| Crystal | Case | Functional | Computed Ce–O(phenol) bond length [Å] | d(Ce–N_ring) [Å] | d_min(Ce–OH2) [Å] | Length of the longest cerium–water bond [Å] |
|---|---|---|---|---|---|---|
| aqueous species Ce(C9H6NO)(H2O)6²⁺ | square antiprismatic, doublet, ligand bound by 1 phenolic O and 1 ring N; ligand, in any protonation state: 8-hydroxyquinolinate | B3LYP-D4/C-PCM with no outer waters | 2.320 | 2.676 | 2.588 | 2.640 |